First-principles data

Ir5CuAl4(110) slab [P4/mmm], 8.4 Å thick layer | r2SCAN+rVV10 | density of states within about 0.2 eV of the Fermi level 0.574 states/eV per atom
BaCu4P2 [C2/m] | MS0 | density of states within about 0.2 eV of the Fermi level 0.355 states/eV per atom
hafnium diantimonide(010) slab [Pnnm], 3.7 Å thick layer | GGA-PBEsol | density of states within about 0.2 eV of the Fermi level 0.833 states/eV per atom
Ti3Fe2Ga [P4/mmm] | r²SCAN | density of states within about 0.2 eV of the Fermi level 0.542 states/eV per atom
ScNi2Sb(10-10) slab [P63/mmc], 3.6 Å thick layer | r²SCAN | density of states within about 0.2 eV of the Fermi level 0.561 states/eV per atom
Y2Pt4InAl, (10-10) film, about 8 Å thick, with Co for the outermost Pt | GGA-PBEsol | density of states within about 0.2 eV of the Fermi level 0.960 states/eV per atom | spin polarisation near the Fermi level -41.21 % | largest spin moment on one atom 1.198 μB
Pd2Ag7 [P-31m], (10-10) surface, 17.0 Å film | r2SCAN+SOC | density of states within about 0.2 eV of the Fermi level 0.291 states/eV per atom
Mo4Cr(110) slab [I4/m], 9.7 Å thick layer | HSE | density of states within about 0.2 eV of the Fermi level 0.674 states/eV per atom
MgScRhPt(110) slab [F-43m], 4.5 Å thick layer | HSE | density of states within about 0.2 eV of the Fermi level 0.302 states/eV per atom
TaPt2(001) slab [I4/mmm], 12.6 Å thick layer | r²SCAN | density of states within about 0.2 eV of the Fermi level 0.520 states/eV per atom
BaPd4Ge4 [I4/m] | r²SCAN | density of states within about 0.2 eV of the Fermi level 0.299 states/eV per atom
Sn2HgBi2(100) slab [P-1], 8.8 Å thick layer | SCAN+rVV10 (remark: doubtful) | density of states within about 0.2 eV of the Fermi level 0.446 states/eV per atom